DFT results

rev-vdW-DF2 run on outward F diffusion at the (0001) facet of ferromagnetic Co, fluorine at 2.1 atoms per nm², moving from its lowest energy minimum at depths of 2.15 to 4.3 Å to its lowest at depths up to 2.15 Å (remark: not checked against measurements; a lower route may have been missed) finished: kinetic prefactor (300 °C) = 6.1e+12 s⁻¹